Simulation summary

- ZrRhCu2 (space group I4/mmm, No. 139): r²SCAN plasma energy 4.7 eV, root mean square Fermi speed 0.61 ×10⁶ m/s, states of both spins at Fermi level 0.34 per eV per atom, electron phonon coupling lambda 0.25, transport electron phonon coupling 0.25, phonon energy below which half of the transport coupling lies 17 meV
- BaCuSn2 (space group Cmcm): PBEsol with spin–orbit coupling plasma energy 3.8 eV, root mean square Fermi speed 0.60 ×10⁶ m/s, states of both spins at Fermi level 0.41 per eV per atom, electron phonon coupling lambda 0.48, transport electron phonon coupling 0.49, phonon energy below which half of the transport coupling lies 8.5 meV
- Ni3In2Sn (space group P6/mmm, No. 191): r²SCAN plasma energy 5.1 eV, root mean square Fermi speed 0.51 ×10⁶ m/s, coupling weighted logarithmic mean phonon energy 15 meV, coupling weighted root mean square phonon energy 18 meV, lambda times mean square phonon energy 70 meV², phonon energy below which half of lambda lies 17 meV
- Sc3As2Te (space group P63/mmc): PBEsol with spin–orbit coupling plasma energy 3.0 eV, root mean square Fermi speed 0.50 ×10⁶ m/s, states of both spins at Fermi level 0.29 per eV per atom, electron phonon coupling lambda 0.13, transport electron phonon coupling 0.16, phonon energy below which half of the transport coupling lies 26 meV
- NdPdGe2 (space group Cmcm, No. 63): r²SCAN plasma energy 4.6 eV, root mean square Fermi speed 0.71 ×10⁶ m/s, coupling weighted logarithmic mean phonon energy 11 meV, coupling weighted root mean square phonon energy 13 meV, lambda times mean square phonon energy 93 meV², phonon energy below which half of lambda lies 10 meV
- Ti4C3N (space group R-3m, No. 166): r²SCAN plasma energy (a) 4.8 eV, plasma energy (c) 3.5 eV
- HfAuGa (space group P-6m2): r²SCAN plasma energy 2.4 eV, root mean square Fermi speed 0.34 ×10⁶ m/s, states of both spins at Fermi level 0.35 per eV per atom, electron phonon coupling lambda 0.33, transport electron phonon coupling 0.30, phonon energy below which half of the transport coupling lies 11 meV
- AuIn2 (space group Fm-3m): r²SCAN plasma energy 7.5 eV, root mean square Fermi speed 1.25 ×10⁶ m/s, states of both spins at Fermi level 0.33 per eV per atom, electron phonon coupling lambda 0.41, transport electron phonon coupling 0.38, phonon energy below which half of the transport coupling lies 9.1 meV